Calculated properties

(001) Ca₄As₂S surface (space group I-42d) | r2SCAN+rVV10 (remark: may be polar) | surface energy γ 0.97 J/m2
HfNbC2 (space group P4/mmm), (110) surface | r²SCAN | surface energy γ 1.58 J/m2
(30-31) WC-type vanadium mononitride surface | PBEsol | surface energy γ 3.41 J/m2
Cd₂SiO₄ (cadmium orthosilicate) (space group Pnma), (100) slab | r²SCAN | surface energy γ 0.79 J/m2
(013) In₂CdSeS₃ surface (space group Imm2) | r²SCAN | surface energy γ 0.47 J/m2
LiIrO3 (space group Cmcm), (010) surface | r²SCAN (remark: perhaps lowered by a distortion) | surface energy γ 0.61 J/m2
(10-14) ScZn₂SbO₆ surface (space group R3) | r²SCAN (remark: may be polar) | surface energy γ 1.73 J/m2
(103) Al₂Ga₂Ce surface (space group I4/mmm) | r²SCAN | surface energy γ 0.86 J/m2
Sc3HgS (space group Pnma), (201) surface | r2SCAN+rVV10 | surface energy γ 1.52 J/m2
(102) Ga₅CoSc surface (space group P4/mmm), spin-restricted | r²SCAN | surface energy γ 1.28 J/m2
(100) Be₁₆Zn₁₅CaTe₃₂ surface (space group I-4m2) | r²SCAN | surface energy γ 0.34 J/m2
(111) GaTa₄B surface (space group P4/nbm) | r²SCAN | surface energy γ 2.84 J/m2
(0001) MoScSi surface (space group P-62m) | r²SCAN | surface energy γ 2.04 J/m2
(111) CoBaO₂ surface (space group Cmcm) | r²SCAN | surface energy γ 0.81 J/m2
InSb15Br48 (space group Cm), (110) surface | r2SCAN+rVV10 | surface energy γ 0.17 J/m2
P₄O₇ (tetraphosphorus heptaoxide) (space group P2₁/c), (11-1) slab | r2SCAN+rVV10 | surface energy γ 0.21 J/m2
(110) Au₂Cu₃ surface (space group I4/mmm) | r²SCAN | surface energy γ 1.19 J/m2 [experiment: Cu0.6Au0.4 (alloy): mean surface energy = 0.93 J/m² (1123 K)]
(112) Sc₂O surface (space group I4₁/amd) | r²SCAN | surface energy γ 1.51 J/m2
(11-29) HfAg₂Br₆ surface (space group R-3) | r2SCAN+D4 | surface energy γ 0.19 J/m2
TmLuOs (space group Pnma), (001) surface | r²SCAN | surface energy γ 1.31 J/m2
Ti10O13 (space group C2/m), (40-3) surface | PBEsol | surface energy γ 1.18 J/m2
(104) In₃AuZr₄ surface (space group P4/mmm) | r²SCAN | surface energy γ 1.41 J/m2
(1-12) Ag₅Mg₂Li₂ surface (space group P-1) | r²SCAN | surface energy γ 0.85 J/m2
(110) Mg₂La₃ surface (space group I4/mmm) | r2SCAN+rVV10 | surface energy γ 0.89 J/m2
(10-12) Hf₅Si₃ surface (space group P6₃/mcm) | r²SCAN | surface energy γ 2.03 J/m2
(110) In₄ZnHo₅ surface (space group P4/mmm) | r²SCAN | surface energy γ 1.02 J/m2
(112) NbTiAs surface (space group Pnma) | r²SCAN | surface energy γ 1.81 J/m2
ScPtCu2 (space group I4/mmm), (001) surface | r²SCAN | surface energy γ 1.74 J/m2
(001) Os₄Ta₃Mg surface (space group I4/mmm) | r²SCAN | surface energy γ 3.08 J/m2
Cu2AgSn (space group P63/mmc), (10-11) surface | r²SCAN | surface energy γ 1.03 J/m2
(110) TiSc₂O₅ surface (space group Cmc2₁) | r²SCAN | surface energy γ 0.91 J/m2
(201) Sn₂CuPd₆ surface (space group P4₂/mnm) | r²SCAN | surface energy γ 1.38 J/m2